DFT results

crystal  symmetry  functional  inverse range of the dielectric screening [Å⁻¹]
tetragonal BaAgSF  P4/nmm, #129  a fit to the RPA's screening (on r2SCAN's bands)  1.33